GeSi2C3 (Cmc21) by HSE06 hybrid DFT -> calculated energy band gap 3.23 eV
CaBe2N2 (I4/mcm) by HSE06 hybrid DFT -> calculated energy band gap 2.78 eV
Mg13InTe7Se7 (P1) by HSEsol -> calculated energy band gap 1.61 eV
Zr3N4 (R-3m) by r2SCAN meta-GGA -> calculated energy band gap 1.38 eV; vs experiment: Zr3N4 (phase not stated): band gap = 2.2 eV (approximate value)
AuAs2 (Pbcn) by r2SCAN meta-GGA -> calculated energy band gap 0.17 eV
Ag3TaO4 (I-43m) by HSE06 hybrid DFT -> calculated energy band gap 1.24 eV
InGa3As4 (P-43m) by DD-RSH-CAM with spin-orbit coupling -> calculated energy band gap 0.93 eV; vs experiment: In0.25Ga0.75As (alloy, F-43m): band gap = 1.18 eV (film, strained on GaAs, optical measurement)
NbO(AsO4) (Cc) by HSE06 hybrid DFT -> calculated energy band gap 5.02 eV
Ba2HfS6 (P21), ISPIN = 1 by r2SCAN+rVV10 -> calculated energy band gap 1.15 eV
Sr2C3 (C2/m) by HSE06 hybrid DFT -> calculated energy band gap 1.61 eV
KNaCuNbOTe3 (P21/c) by HSE06 hybrid DFT -> calculated energy band gap 1.98 eV
Bi5Ir3Mo12O48 (R3) by HSE06 hybrid DFT -> calculated energy band gap 3.09 eV